We ran r2SCAN+U on tetragonal perovskite KCrF3 and found that its net magnetic moment μ is 0.00 μB/atom.
We ran r²SCAN on cubic ScNi4Ag in F-43m and found that its formation energy per atom is -0.27 eV atom⁻¹.
We ran r2SCAN+rVV10 on the 121Sb Mössbauer spectrum of Ba2PtAu3Sb4 in P-4m2 and found that its average Mössbauer isomer shift (IS) referenced to InSb is -0.65 mm/s.
We ran r2SCAN+U on K2Mn3(SO4)3(OH)2·2H2O in Cmc21 and found that its electron occupation of the 3p subshell per potassium atom is 6.0, its mean energy of the filled potassium 3p states measured from the valence band edge is -12.68 eV, its electron occupation of the 3d subshell per manganese atom is 5.2, its mean energy of the filled manganese 3d states measured from the valence band edge is -2.12 eV, its electron occupation of the 1s subshell per hydrogen atom is 0.3 and its mean energy of the filled hydrogen 1s states measured from the valence band edge is -7.91 eV.
When Ce8CoS17 in C2/m is calculated with r²SCAN, the formation energy per atom is -1.91 eV atom⁻¹.
We ran r2SCAN shifted to the HSE06 gap on RbKPuO4 in Cmcm and found that its index of refraction for a-polarized light (589 nm) is 2.00, its index of refraction along b at a wavelength of 589 nm is 1.97 and its index of refraction along c at a wavelength of 589 nm is 2.00.
When hexagonal K2NaAs in P63/mmc is calculated with r2SCAN+rVV10, the electron occupation of the 3p subshell per potassium atom is 6.0, the mean energy of the filled potassium 3p states measured from the valence band edge is -14.69 eV, the electron occupation of the 4s subshell per arsenic atom is 1.8, the mean energy of the filled arsenic 4s states measured from the valence band edge is -8.64 eV, the electron occupation of the 4p subshell per arsenic atom is 4.8 and the mean energy of the filled arsenic 4p states measured from the valence band edge is -0.52 eV.
We ran HSE on rhombohedral RuIrF6 in R-3 and found that its calculated minimum direct band gap is 2.49 eV.